## Cd₄S₅TeZn₂ [P3m1]
r²SCAN results
remark: doubtful: it includes the strain energy of another functional's geometry
E_f: -0.76 eV per atom